{"compound": "KGeF₂Cl", "space_group": "P2₁/m", "system": "(0 1 0) facet, thickness t = 11.7 Å", "method": "HSE06", "E_surf [J m-2]": 0.1}
{"compound": "Ga3NP2", "space_group": "I-4m2", "system": "(100) surface, 5.5 Å film", "method": "PET-OMat-S (machine-learned potential)", "E_surf [J m-2]": 0.8}
{"compound": "intermetallic V₂Mo₅", "space_group": "C2/m", "system": "(0 0 1) facet, thickness t = 20.4 Å", "method": "PET-OMAD-S (machine-learned potential)", "E_surf [J m-2]": 3.4}
{"compound": "CuGeSiP₃", "space_group": "Cm", "system": "(0 1 0) facet, thickness t = 7.5 Å", "method": "PBEsol", "E_surf [J m-2]": 0.9}
{"compound": "BaLaAgS3", "space_group": "P21/m", "system": "(010) surface, 8.5 Å film", "method": "LDA", "remark": "doubtful: it includes the strain energy of another functional's geometry", "E_surf [J m-2]": 0.9}
{"compound": "calcium iridium germanide Ca₃Ir₂Ge₄", "space_group": "C2/m", "system": "(0 1 0) facet, thickness t = 4.3 Å", "method": "r²SCAN+SOC", "remark": "doubtful: it includes the strain energy of another functional's geometry", "E_surf [J m-2]": 1.1}
{"compound": "intermetallic Ta₂Nb₅", "space_group": "R3̄m", "system": "(0001) facet, thickness t = 19.9 Å", "method": "vdW-DF3-opt2", "E_surf [J m-2]": 2.9}
{"compound": "Al₄GaP₄As", "space_group": "Cm", "system": "(0 1 0) facet, thickness t = 3.9 Å", "method": "PBEsol", "E_surf [J m-2]": 0.8}